Calculated properties

| crystal | space group | case | functional | remark | result |
|---|---|---|---|---|---|
| Ta3HfSiGe | C2, No. 5 | - | SCAN | - | DOS within ~0.4 eV of EF 0.544 states/eV per atom |
| Nb3MoCo8 | P3m1 | Cu substituting for Co (site 4 of 4), 12.5% Cu | SCAN+rVV10 | - | DOS within ~0.4 eV of EF 1.038 states/eV per atom; spin polarization ratio near the Fermi energy -15.55 %; net magnetic moment of the simulation cell (spin only) 12.93 μB; largest atomic spin magnetic moment 1.788 μB |
| (100)-oriented GaNi7P2 surface | I4/mmm, No. 139 | 7.2 Å slab | DFT-r2SCAN | - | average nearest-neighbour interatomic distance 2.234 Å; film thickness (nucleus to nucleus) 5.470 Å; minimum nearest-neighbour distance 2.160 Å |
| WTaS4 | P-6m2, No. 187 | Cr substitutional on W, 1-in-4 replacement | r²SCAN+D3(BJ) | - | DOS within ~0.4 eV of EF 0.342 states/eV per atom |
| Al3Ba2 | P-1, No. 2 | neutral Al monovacancy (site 1 of 2), supercell size: 30 atoms, chemical potential limit: Ba-rich | DFT-r2SCAN | - | E_form 0.52 eV |
| MnY2S4 | I41/amd, No. 141 | Zr substitutional on Y, 1-in-8 replacement | PBEsol+SOC | doubtful: the moment doesn't fit the electron count, so bands are partly filled on this k-mesh | net magnetic moment of the simulation cell (spin only) 19.19 μB; largest atomic spin magnetic moment 4.241 μB; maximum absolute site-resolved orbital moment m_orb 0.014 μB |
| Al7Ag2La2Sr | C2/m, No. 12 | Cd substitutional on Ag, 1-in-6 replacement | r²SCAN+SOC | - | DOS within ~0.4 eV of EF 0.388 states/eV per atom |
| (010)-oriented IrRb4O4 surface | C2/m, No. 12 | 6.5 Å slab | DFT-r2SCAN | - | E_vac − E_VBM 1.45 eV |